According to HSE06, Si2SeS3 (C2, monoclinic) (remark: doubtful: it includes the strain energy of another functional's geometry) has a ΔE_mix vs. I-42d SiS2 and I-42d SiSe2 of 5.306 meV per atom.